DFT results

* orthorhombic Ge2N2O in Cmc2_1, orthorhombic, -3.6% biaxial strain in the (100) plane, other dimensions held: DFT (PBEsol) mean distance to the nearest neighbour 1.797 Å, shortest distance from O to its first shell of neighbours 1.778 Å, longest distance from O to its first shell of neighbours 1.778 Å
* trigonal ordered Ge0.5Sn0.5S1.5Se0.5 in P3m1, trigonal, on the lattice of TiSnS3Se: PBE+D3(BJ) mean distance to the nearest neighbour 2.522 Å, mean distance from the Ge site to its 6 nearest neighbours 2.507 Å
* cubic PdSe2 in Pa-3, cubic, -1.5% biaxial strain in the (111) plane, other dimensions held: DFT (PBE) mean distance to the nearest neighbour 2.485 Å, shortest distance from Se to its first shell of neighbours 2.429 Å, longest distance from Se to its first shell of neighbours 2.609 Å
* hexagonal SnSeTe in P6_3mc, hexagonal, on the lattice of MoSeTe: r2SCAN+rVV10 mean distance to the nearest neighbour 2.807 Å, mean distance from the Sn site to its 6 nearest neighbours 2.882 Å
* cubic LiLu2Pt in Fm-3m, cubic, +1.6% uniaxial strain along [001], other dimensions held: DFT (PBEsol) mean distance to the nearest neighbour 2.958 Å, shortest distance from Pt to its first shell of neighbours 2.958 Å, longest distance from Pt to its first shell of neighbours 2.958 Å
* rhombohedral LiFePO4 in R-3, rhombohedral, +4.5% biaxial strain in the (0001) plane, other dimensions held: DFT (PBE) (remark: not the ground state) mean distance to the nearest neighbour 1.687 Å, shortest distance from Li to its first shell of neighbours 1.849 Å, longest distance from Li to its first shell of neighbours 1.849 Å
* ZnTe, +3.6% biaxial strain in the (001) plane, other dimensions held: DFT (PBE) mean distance to the nearest neighbour 2.741 Å, shortest distance from Te to its first shell of neighbours 2.741 Å, longest distance from Te to its first shell of neighbours 2.741 Å
* CuCrO2 in C2/m, on the lattice of PdCrO2: DFT (PBEsol) mean distance to the nearest neighbour 1.949 Å, mean distance from the Cu site to its 2 nearest neighbours 1.934 Å
* trigonal PbZnTe2 in P3m1, trigonal, on the lattice of PbCdTe2: DFT (PBE) mean distance to the nearest neighbour 2.882 Å, mean distance from the Zn site to its 4 nearest neighbours 2.802 Å
* hexagonal In2GaAs3 in P6_3mc, hexagonal, +1% biaxial strain in the (0001) plane, other dimensions held: DFT (PBE) mean distance to the nearest neighbour 2.602 Å, shortest distance from As to its first shell of neighbours 2.513 Å, longest distance from As to its first shell of neighbours 2.698 Å
* cubic CsBr in Fm-3m, cubic, on the lattice of CsCl: DFT (PBEsol) mean distance to the nearest neighbour 3.444 Å, mean distance from the Br site to its 6 nearest neighbours 3.444 Å
* hexagonal Cd4Ga2O7 in P6_3/mmc, hexagonal, on the lattice of Cu4Ga2O7: DFT (PBEsol) mean distance to the nearest neighbour 1.925 Å, mean distance from the Cd site to its 4 nearest neighbours 2.002 Å